DFT results

A neutral vacant Nb site (site 3 of 5) in TaNb$_{14}$Mo [No. 123] (32-site supercell) was studied in DFT-r2SCAN, where its mean outward shift of the defect site's first shell of neighbours equals -0.126 Å and its largest shift of a host atom equals 0.127 Å.
A Mg atom occupying a Sc lattice site (site 2 of 2) in Sc$_{2}$PbHfO$_{6}$ [No. 146] (1 of 8 replaced) was studied in DFT-HSE06, where its calculated widest gap near the Fermi level equals 3.072 eV, its calculated gap between filled and empty levels equals 0.916 eV, its net spin moment of the cell equals 1 μB and its largest spin moment on one atom equals 0.190 μB.
Within DFT-r2SCAN, a neutral Pt vacancy (next to 4 Pt and 8 Rh) in Rh2Pt3 [I4/mmm] (45-atom cell) is found to have a mean outward shift of the defect site's first shell of neighbours of -0.076 Å and a largest shift of a host atom of 0.097 Å.
CaLa$_{2}$Ni$_{4}$Ga$_{2}$(0 0 1) [No. 12] (t$_{film}$ = 8.0 Å) was studied in DFT-HSE06 (remark: doubtful: it includes the strain energy of another functional's geometry), where its surface energy equals 1.02 J/m².
Within DFT-r2SCAN, TaWMo$_{2}$ [No. 44] is found to have a lattice constant a of 3.187 Å, a lattice constant b of 4.499 Å, a lattice constant c of 9.037 Å, a density of 14.27 g/cm³, a mean distance to the nearest neighbour of 2.741 Å and a shortest distance between two atoms of 2.735 Å.
Within SG4, Mo substituting for Ti in ZrTi2Ni9 [C2/m] (1 in 6) is found to have a density of states within about 0.4 eV of the Fermi level of 0.460 states/eV per atom.
Cr$_{4}$AgZnTe$_{5}$Se$_{3}$ [No. 8] was studied in DFT-r2SCAN, where its magnetic moment equals 0.83 μB per atom.
Within DFT-r2SCAN, NaCl-type silver monofluoride(0 0 1) (t$_{film}$ = 7.3 Å) is found to have an electron affinity of 5.15 eV.